{"formula": "CrTaO5", "sg": "Pnma", "xc": "r²SCAN+U", "formation energy [eV per atom]": -2.4}